Simulation summary

a-InGaZnO4 model prepared by cooling at 270 K/ps, Zn atom (neighbours O at 1.91, 1.95 and 1.96 Å; H at 1.71 Å; nearest metal Zn at 2.81 Å; 1.71 Å from the defect) at interstitial H (charge 0; as H on metal; nearest metals Zn at 1.7 Å, Zn at 1.9 Å, In at 2.7 Å, Ga at 2.9 Å and Ga at 3.1 Å); r2SCAN (remark: a learned potential made the glass; the structure isn't a minimum in HSE06; this form is never the stable one in HSE06); local s spin magnetization inside the PAW sphere: 0.001 electrons; atomic p spin population (PAW sphere): 0.027 electrons; spin-up minus spin-down d occupation in the atom's PAW sphere: 0.047 electrons
amorphous indium gallium zinc oxide with an atomic ratio of In:Ga:Zn = 1:2:1, O atom (neighbours Ga at 1.91 Å (which has 3 O), Zn at 1.97 Å (4 O), Zn at 2.04 Å (4 O), In at 2.47 Å (6 O); 3.07 Å from the defect) at an O vacancy (charge +1; the missing O was bonded to 1 In and 2 Ga; nearest metals Ga at 1.6 Å, Ga at 2.8 Å, In at 2.8 Å, In at 2.9 Å and Zn at 3.2 Å); LAK on r2SCAN geometries (remark: a learned potential made the glass; this form is never the stable one in HSE06); local s spin magnetization inside the PAW sphere: 0.005 electrons; atomic p spin population (PAW sphere): 0.055 electrons